formula & system & theory & remark & log10 of the uptake rate on TiN(100) over that on SiO2 (150 °C) & log10 of the uptake rate on TiN(100) over that on SiO2 (250 °C) \\
\hline
bare TiN(100) versus amorphous SiO$_2$ with 4.1 OH per nm² & initial uptake of RuO4 after the inhibitor butylphosphonic acid (100 Pa; a full layer wherever it stays), precursor pressure at the surface 10 Pa & transition-state theory on rev-vdW-DF2//r2SCAN+rVV10 (no better than guessing on published processes) & this method missed its lab check on sticking probabilities; first steps on ideal surfaces, not a film's selectivity; one patch of a glass that a learned potential made; the slab has a lower form; this approach missed its lab check on selectivity; uptake on TiN(100) is rough & -3.1 & -2.7 \\